Crystal  System  Functional  Remark  Segregation energy from a substitutional site in bulk Mo (negative if bound) (most stable site) [eV]
rhenium at the Σ5 (001) twist grain boundary in body-centered cubic molybdenum  one solute atom per 0.99 nm²  GGA-PBEsol  the same calculation in r2SCAN missed its lab check  -0.44